compound & space group & functional & energy of formation [eV/atom] \\
\hline
ordered Mg0.5Cd0.5S & Cm & MACE-MPA-0+D3(BJ) (machine-learned potential) & -1.1 \\